Simulation summary

Compound, Case, Theory, "Closest zirconium–sulfur distance, charge state +1 [Å]", "Δr(Zr) from the lattice site, q = +1 [Å]", "Closest zirconium–sulfur distance, charge state -1 [Å]", "Δr(Zr) from the lattice site, q = -1 [Å]"
stibnite Sb2S3, "zirconium substituting for antimony (Zr_Sb), at the 4c position, 5 × S at ⟨d⟩ = 2.70 Å", HSE06, 2.59, 0.33, 2.59, 0.34